Computed values

At the GGA-PBEsol level, MnCo2CuN (manganese cobalt copper nitride) (P4/mmm) shows a stiffness matrix element C13 of 123.9 GPa, a stiffness matrix element C33 of 305.8 GPa, a stiffness matrix element C44 of 78.72 GPa, a largest local magnetic moment (spin contribution) of 2.115 μB, a Voigt-Reuss-Hill Poisson ratio ν_VRH of 0.303 and an aggregate compressional wave velocity VP of 6.340 km s⁻¹.

At the PBEsol+D3(BJ) level, In2Ga2S3Se (P3m1) shows a stiffness matrix element C13 of 15.93 GPa, a stiffness matrix element C33 of 55.51 GPa, a stiffness matrix element C44 of 12.77 GPa and a Voigt-Reuss-Hill Poisson ratio ν_VRH of 0.267.

According to r²SCAN+rVV10, NiGa2O4 (nickel gallium oxide) (P-3m1) has a stiffness matrix element C13 of 77.53 GPa, a stiffness matrix element C33 of 103.9 GPa, a stiffness matrix element C44 of 42.83 GPa, a largest local magnetic moment (spin contribution) of 1.681 μB and a Voigt-Reuss-Hill Poisson ratio ν_VRH of 0.306.

At the GGA-PBEsol level, InGaAl2Sb4 (P-4m2) shows a stiffness matrix element C13 of 38.14 GPa, a stiffness matrix element C33 of 74.83 GPa, a stiffness matrix element C44 of 33.88 GPa, a Voigt-Reuss-Hill Poisson ratio ν_VRH of 0.275, a HV (empirical estimate) of 4.054 GPa and an aggregate compressional wave velocity VP of 4.174 km s⁻¹.

At the HSE level, ZrHf2Ru (P4mm) shows a stiffness matrix element C13 of 86.43 GPa, a stiffness matrix element C33 of 192.6 GPa, a stiffness matrix element C44 of 73.86 GPa, a Voigt-Reuss-Hill Poisson ratio ν_VRH of 0.271, an aggregate compressional wave velocity VP of 4.482 km s⁻¹ and an isotropic aggregate VS of 2.514 km s⁻¹.

According to GGA-PBEsol, Zn2SnSiO6 (R3) has a stiffness matrix element C13 of 134.3 GPa, a stiffness matrix element C33 of 304.2 GPa, a stiffness matrix element C44 of 94.95 GPa, a Voigt-Reuss-Hill Poisson ratio ν_VRH of 0.297, an aggregate compressional wave velocity VP of 7.476 km s⁻¹ and an isotropic aggregate VS of 4.019 km s⁻¹.

At the HSE level, Ni2AuGa intermetallic (P4/mmm) shows a stiffness matrix element C13 of 151.1 GPa, a stiffness matrix element C33 of 238.2 GPa, a stiffness matrix element C44 of 106.4 GPa, a Voigt-Reuss-Hill Poisson ratio ν_VRH of 0.314, an aggregate compressional wave velocity VP of 4.747 km s⁻¹ and an isotropic aggregate VS of 2.471 km s⁻¹.

At the GGA-PBEsol level, LaY2LuO6 (lanthanum yttrium lutetium oxide) (P3m1) shows a stiffness matrix element C13 of 101.0 GPa, a stiffness matrix element C33 of 168.4 GPa, a stiffness matrix element C44 of 80.28 GPa, a Voigt-Reuss-Hill Poisson ratio ν_VRH of 0.370, an aggregate compressional wave velocity VP of 5.305 km s⁻¹ and an isotropic aggregate VS of 2.408 km s⁻¹.

According to GGA-PBEsol, Mg2CdZnSe4 (P-4m2) has a stiffness matrix element C13 of 45.39 GPa, a stiffness matrix element C33 of 66.89 GPa, a stiffness matrix element C44 of 23.46 GPa, a Voigt-Reuss-Hill Poisson ratio ν_VRH of 0.352, an aggregate compressional wave velocity VP of 4.137 km s⁻¹ and an isotropic aggregate VS of 1.976 km s⁻¹.

At the GGA-PBEsol level, Cs2AuI (cesium gold iodide) (R3m) shows a stiffness matrix element C13 of 7.82 GPa, a stiffness matrix element C33 of 16.25 GPa, a stiffness matrix element C44 of 7.57 GPa, a Voigt-Reuss-Hill Poisson ratio ν_VRH of 0.318, an aggregate compressional wave velocity VP of 1.773 km s⁻¹ and an isotropic aggregate VS of 0.917 km s⁻¹.

At the GGA-PBEsol level, RuCoGa2 (P4/mmm) shows a stiffness matrix element C13 of 158.7 GPa, a stiffness matrix element C33 of 329.8 GPa, a stiffness matrix element C44 of 123.9 GPa, an unscreened plasma energy averaged over polarisation directions of 5.243 eV, an unscreened plasma energy in the basal plane of 5.331 eV and a bare c-axis plasma frequency ωp,c of 5.063 eV.

At the HISS level, BeZnTe2 (beryllium zinc telluride) (I-42d) shows a stiffness matrix element C13 of 40.77 GPa, a stiffness matrix element C33 of 87.85 GPa, a stiffness matrix element C44 of 44.03 GPa, a Voigt-Reuss-Hill Poisson ratio ν_VRH of 0.247, an aggregate compressional wave velocity VP of 4.369 km s⁻¹ and an isotropic aggregate VS of 2.534 km s⁻¹.

At the HSE level, MgSc2Sn intermetallic (P4/mmm) shows a stiffness matrix element C13 of 54.37 GPa, a stiffness matrix element C33 of 97.18 GPa, a stiffness matrix element C44 of 59.34 GPa, a Voigt-Reuss-Hill Poisson ratio ν_VRH of 0.242, an aggregate compressional wave velocity VP of 5.325 km s⁻¹ and an isotropic aggregate VS of 3.107 km s⁻¹.

At the GGA-PBEsol level, PtAu2Zn intermetallic (P4/mmm) shows a stiffness matrix element C13 of 163.5 GPa, a stiffness matrix element C33 of 251.1 GPa, a stiffness matrix element C44 of 85.14 GPa, an unscreened plasma energy averaged over polarisation directions of 4.625 eV, an unscreened plasma energy in the basal plane of 5.087 eV and a bare c-axis plasma frequency ωp,c of 3.523 eV.

At the GGA-PBEsol level, ZrRh2Cu intermetallic (P4/mmm) shows a stiffness matrix element C13 of 172.2 GPa, a stiffness matrix element C33 of 292.5 GPa, a stiffness matrix element C44 of 111.0 GPa, an unscreened plasma energy averaged over polarisation directions of 4.287 eV, an unscreened plasma energy in the basal plane of 4.554 eV and a bare c-axis plasma frequency ωp,c of 3.693 eV.

At the GGA-PBEsol level, Ba2IrCu intermetallic (R3m) shows a stiffness matrix element C13 of 5.81 GPa, a stiffness matrix element C33 of 23.16 GPa, a stiffness matrix element C44 of 2.07 GPa, an unscreened plasma energy averaged over polarisation directions of 2.054 eV, an unscreened plasma energy in the basal plane of 1.674 eV and a bare c-axis plasma frequency ωp,c of 2.656 eV.

According to GGA-PBEsol, BaPdZn2 intermetallic (R3m) has a stiffness matrix element C13 of 21.36 GPa, a stiffness matrix element C33 of 73.96 GPa, a stiffness matrix element C44 of 9.44 GPa, an unscreened plasma energy averaged over polarisation directions of 5.023 eV, an unscreened plasma energy in the basal plane of 5.633 eV and a bare c-axis plasma frequency ωp,c of 3.498 eV.

At the GGA-PBEsol level, Pt2CuIn intermetallic (I4/mmm) shows a stiffness matrix element C13 of 172.7 GPa, a stiffness matrix element C33 of 252.7 GPa, a stiffness matrix element C44 of 74.85 GPa, an unscreened plasma energy averaged over polarisation directions of 6.960 eV, an unscreened plasma energy in the basal plane of 6.237 eV and a bare c-axis plasma frequency ωp,c of 8.218 eV.

According to GGA-PBEsol, EuAl2GaSi (europium aluminum gallium silicide) (I4mm) has a stiffness matrix element C13 of 54.33 GPa, a stiffness matrix element C33 of 125.5 GPa, a stiffness matrix element C44 of 26.24 GPa, a largest local magnetic moment (spin contribution) of 6.743 μB, a Voigt-Reuss-Hill Poisson ratio ν_VRH of 0.325 and an aggregate compressional wave velocity VP of 4.564 km s⁻¹.

According to GGA-PBEsol, Zr2AgCu intermetallic (P4/mmm) has a stiffness matrix element C13 of 103.7 GPa, a stiffness matrix element C33 of 180.6 GPa, a stiffness matrix element C44 of 67.49 GPa, a Voigt-Reuss-Hill Poisson ratio ν_VRH of 0.338, an aggregate compressional wave velocity VP of 4.620 km s⁻¹ and an isotropic aggregate VS of 2.284 km s⁻¹.

According to GGA-PBEsol, MgRhCu2 intermetallic (I-4m2) has a stiffness matrix element C13 of 129.1 GPa, a stiffness matrix element C33 of 165.7 GPa, a stiffness matrix element C44 of 82.41 GPa, an unscreened plasma energy averaged over polarisation directions of 5.261 eV, an unscreened plasma energy in the basal plane of 5.074 eV and a bare c-axis plasma frequency ωp,c of 5.617 eV.

At the HISS level, CaMgAu2 intermetallic (P4/mmm) shows a stiffness matrix element C13 of 48.29 GPa, a stiffness matrix element C33 of 108.3 GPa, a stiffness matrix element C44 of 30.10 GPa, a Voigt-Reuss-Hill Poisson ratio ν_VRH of 0.321, an aggregate compressional wave velocity VP of 3.270 km s⁻¹ and an isotropic aggregate VS of 1.679 km s⁻¹.

According to GGA-PBEsol, Cd3HgBe2Te6 (P3m1) has a stiffness matrix element C13 of 31.41 GPa, a stiffness matrix element C33 of 90.36 GPa, a stiffness matrix element C44 of 15.75 GPa, a Voigt-Reuss-Hill Poisson ratio ν_VRH of 0.330, an aggregate compressional wave velocity VP of 3.344 km s⁻¹ and an isotropic aggregate VS of 1.686 km s⁻¹.

According to GGA-PBEsol, InGa4N5 (indium gallium nitride) (R3m) has a stiffness matrix element C13 of 87.91 GPa, a stiffness matrix element C33 of 365.0 GPa, a stiffness matrix element C44 of 73.35 GPa, a Voigt-Reuss-Hill Poisson ratio ν_VRH of 0.282, a HV (empirical estimate) of 13.32 GPa and an aggregate compressional wave velocity VP of 6.771 km s⁻¹.

According to GGA-PBEsol, LiTlO2 (lithium thallium oxide) (P3m1) has a stiffness matrix element C13 of 50.02 GPa, a stiffness matrix element C33 of 133.2 GPa, a stiffness matrix element C44 of 16.23 GPa, a Voigt-Reuss-Hill Poisson ratio ν_VRH of 0.358, an aggregate compressional wave velocity VP of 4.022 km s⁻¹ and an isotropic aggregate VS of 1.892 km s⁻¹.

At the GGA-PBEsol level, LaInSe2 (R3m) shows a stiffness matrix element C13 of 28.14 GPa, a stiffness matrix element C33 of 44.97 GPa, a stiffness matrix element C44 of 16.16 GPa, a Voigt-Reuss-Hill Poisson ratio ν_VRH of 0.327, an aggregate compressional wave velocity VP of 3.140 km s⁻¹ and an isotropic aggregate VS of 1.591 km s⁻¹.

At the GGA-PBEsol level, TiSi5C6 (P3m1) shows a stiffness matrix element C13 of 84.89 GPa, a stiffness matrix element C33 of 453.7 GPa, a stiffness matrix element C44 of 53.00 GPa, a Voigt-Reuss-Hill Poisson ratio ν_VRH of 0.283, an aggregate compressional wave velocity VP of 10.25 km s⁻¹ and an isotropic aggregate VS of 5.637 km s⁻¹.

At the GGA-PBEsol level, LaRhGe (lanthanum rhodium germanide) (P-6m2) shows a stiffness matrix element C13 of 78.03 GPa, a stiffness matrix element C33 of 96.07 GPa, a stiffness matrix element C44 of 27.04 GPa, an unscreened plasma energy averaged over polarisation directions of 4.277 eV, an unscreened plasma energy in the basal plane of 4.465 eV and a bare c-axis plasma frequency ωp,c of 3.874 eV.

At the GGA-PBEsol level, YZrFeAl3 intermetallic (R3m) shows a stiffness matrix element C13 of 58.70 GPa, a stiffness matrix element C33 of 193.1 GPa, a stiffness matrix element C44 of 64.09 GPa, a largest local magnetic moment (spin contribution) of 1.917 μB, a Voigt-Reuss-Hill Poisson ratio ν_VRH of 0.240 and an aggregate compressional wave velocity VP of 6.119 km s⁻¹.

According to GGA-PBEsol, SrLaPSe (R3m) has a stiffness matrix element C13 of 39.02 GPa, a stiffness matrix element C33 of 89.78 GPa, a stiffness matrix element C44 of 43.55 GPa, a Voigt-Reuss-Hill Poisson ratio ν_VRH of 0.244, an aggregate compressional wave velocity VP of 4.628 km s⁻¹ and an isotropic aggregate VS of 2.693 km s⁻¹.

According to HSE, Cu2AuIn intermetallic (P4/mmm) has a stiffness matrix element C13 of 104.4 GPa, a stiffness matrix element C33 of 127.2 GPa, a stiffness matrix element C44 of 66.46 GPa, a Voigt-Reuss-Hill Poisson ratio ν_VRH of 0.350, an aggregate compressional wave velocity VP of 3.775 km s⁻¹ and an isotropic aggregate VS of 1.814 km s⁻¹.

According to GGA-PBEsol, TaPtZn2 intermetallic (P4mm) has a stiffness matrix element C13 of 136.6 GPa, a stiffness matrix element C33 of 189.4 GPa, a stiffness matrix element C44 of 111.7 GPa, an unscreened plasma energy averaged over polarisation directions of 4.580 eV, an unscreened plasma energy in the basal plane of 4.585 eV and a bare c-axis plasma frequency ωp,c of 4.570 eV.